Simulation summary

1. amorphous HfO2 with 6.7 OH per nm², reaction O-[C6H12BO2]* + HfCl4 → O-HfCl3* + [C6H12BO2]Cl at a full inhibitor layer of pinacolborane (bound by HBpin + H* → BC6H12O2* + H2; 3.3 per nm²), less one molecule per cell,, 1.19 nm² cell: optB88-vdW//r²SCAN+rVV10 (remark: not checked against measurements; one patch of a glass that a learned potential made) transition-state energy (relative to the separated reactants) 0.37 eV, activation barrier (from the adsorbed state) 1.17 eV, reaction energy (from the separated reactants to the adsorbed products) 0.16 eV, reaction energy (from the separated reactants to the separated products) 0.93 eV